ordered Hf₀.₇₅Zr₀.₂₅O₂ (Pmm2, No. 25), biaxial ε_∥ = +1.5%, (100) plane by PET-OMAD-S+D3(BJ) (machine-learned potential) → energy relative to the unstrained cell 4.518 meV/atom, mean in-plane stress, positive in tension 4.333 GPa